{"formula": "HfZrTi2Si8", "sg": "No. 25", "case": "lutetium on the zirconium site (Lu_Zr), 1 out of 4", "xc": "HSE12", "electronic density of states near the Fermi level (within about 0.4 eV) [states/eV per atom]": 0.175}
{"formula": "MnRu2Sb", "sg": "No. 225", "case": "iron on the manganese site (Fe_Mn), 1 out of 8", "xc": "hybrid DFT (HSE06)", "electronic density of states near the Fermi level (within about 0.4 eV) [states/eV per atom]": 0.306, "spin polarization near the Fermi level [%]": 60.79, "M_tot per cell [μ_B]": 34.25, "largest on-site spin moment [μ_B]": 4.158}
{"formula": "LiCu3", "sg": "No. 166", "xc": "DFT (PBEsol)", "electronic density of states near the Fermi level (within about 0.4 eV) [states/eV per atom]": 0.280}
{"formula": "rock salt NbC", "sg": "No. 225", "case": "bismuth on the niobium site (Bi_Nb), 1 out of 16", "xc": "DFT (r2SCAN)", "electronic density of states near the Fermi level (within about 0.4 eV) [states/eV per atom]": 0.317}
{"formula": "CuGe4", "sg": "No. 152", "xc": "DFT (r2SCAN)", "electronic density of states near the Fermi level (within about 0.4 eV) [states/eV per atom]": 0.391}
{"formula": "Pt2Bi3Te", "sg": "No. 147", "case": "selenium on the tellurium site (Se_Te), 1 out of 6", "xc": "r²SCAN+SOC", "electronic density of states near the Fermi level (within about 0.4 eV) [states/eV per atom]": 0.438}
{"formula": "Ca3Pt3Cu", "sg": "No. 63", "case": "neutral missing calcium atom (v_Ca) (14-fold site), 42-atom host supercell", "xc": "GAM", "electronic density of states near the Fermi level (within about 0.4 eV) [states/eV per atom]": 0.414}
{"formula": "In5AlAs6", "sg": "No. 2", "xc": "rev-vdW-DF2", "electronic density of states near the Fermi level (within about 0.4 eV) [states/eV per atom]": 0.502}
{"formula": "Pd2NiAu", "sg": "No. 123", "case": "silver on the gold site (Ag_Au), Ag doping level: 25%", "xc": "DFT-LDA", "electronic density of states near the Fermi level (within about 0.4 eV) [states/eV per atom]": 1.207, "spin polarization near the Fermi level [%]": -48.23, "M_tot per cell [μ_B]": 5.273, "largest on-site spin moment [μ_B]": 0.873}
{"formula": "Y4IrSi7", "sg": "Cmcm", "case": "far pair", "xc": "DFT (PBEsol)", "remark": "doubtful", "electronic density of states near the Fermi level (within about 0.4 eV) [states/eV per atom]": 0.342}
{"formula": "Ti3NbAl2C2", "sg": "No. 156", "case": "neutral missing titanium atom (v_Ti) (site 2 of 3), 32-atom host supercell", "xc": "DFT-LDA", "electronic density of states near the Fermi level (within about 0.4 eV) [states/eV per atom]": 0.582}
{"formula": "spinel Mg2VO4", "case": "zirconium on the magnesium site (Zr_Mg), 1 out of 8", "xc": "DFT (PBEsol)", "electronic density of states near the Fermi level (within about 0.4 eV) [states/eV per atom]": 0.358, "spin polarization near the Fermi level [%]": 99.74, "M_tot per cell [μ_B]": 6, "largest on-site spin moment [μ_B]": 1.251}